DFT results

We ran r²SCAN on the Zr₃As₂(013) surface (#62) and found that its surface energy is 1.4 J/m2.
We ran LDA on ZrNi₄Ge₂ (#136) and found that its density is 8.86 g/cm³, its energy above competing phases is 32 meV/atom and its states at Fermi level is 0.73 per eV per atom.
We ran r2SCAN+rVV10 on ordered W₈.₅Mo₁.₅S₁₉ (#44) and found that its formation energy is -0.8 eV/atom.
We ran r2SCAN+rVV10 on BaTeS₃ (#11) and found that its volume is 29 Å³/atom.
When the Pt₄Bi₃Sb₅(100) surface (#1) is calculated with RPA, on RPBE's structures, the adsorption energy of CO in the RPA is -0.52 eV.
We ran HSE on AlSbO4 (I41md) and found that its computed least direct gap is 3.42 eV and its computed band gap with spin-orbit coupling is 3.43 eV.
We ran r²SCAN on AgAuSe (#11) and found that its formation energy is -0.1 eV/atom.
When Cr2MnC2 (Pnma) is calculated with r²SCAN, the density is 6.83 g/cm³, the energy above competing phases is 39 meV/atom, the cohesive energy is 5.07 eV/atom and the states at Fermi level is 0.54 per eV per atom.
We ran r2SCAN+rVV10, harmonic on MgSnS2 (Pnma) and found that its lowest optical phonon at Γ (negative if imaginary) by r2SCAN is 29 cm⁻¹, its highest phonon at Γ without the LO shift by r2SCAN is 417 cm⁻¹, its lowest phonon among the waves that double the cell (negative if imaginary) by r2SCAN is 21 cm⁻¹, its most imaginary phonon (negative, or 0 if there is none) by r2SCAN is 0 cm⁻¹, its top of the phonon spectrum by r2SCAN is 417 cm⁻¹ and its mean phonon frequency by r2SCAN is 196 cm⁻¹.
When Pd3BeAl2 (Cmmm) is calculated with GGA-PBEsol, the magnetic moment is 0.0 μB/atom.
When Y₂BiGaO₇ (#2) is calculated with HSE, the computed band gap is 3.3 eV.
We ran r2SCAN+U on Co7MnAu8O16 (C2/m) and found that its volume is 11 Å³/atom.